1. PbFCl-type lanthanum fluorosulfide, Br_F center, doped with 12.5% bromine: DFT-HSE06 calculated widest band gap in the vicinity of the Fermi level 2.018 eV, calculated gap between the highest occupied and lowest unoccupied levels 2.018 eV [experimental value: undoped LaSF (tetragonal, PbFCl type, P4/nmm): optical gap = 3.0 eV (diffuse reflectance)]
2. trigonal SrBPO5 (strontium borophosphate) in P3_121, neutral v_O center (next to 1 B and 1 P), supercell size: 24 atoms: DFT-HSE06 calculated widest band gap in the vicinity of the Fermi level 6.544 eV, calculated gap between the highest occupied and lowest unoccupied levels 6.544 eV